DFT results

Formula; Space group; System; Theory; Work function [eV]
CdIn; R-3m; (11-20) face; r²SCAN+rVV10; 3.99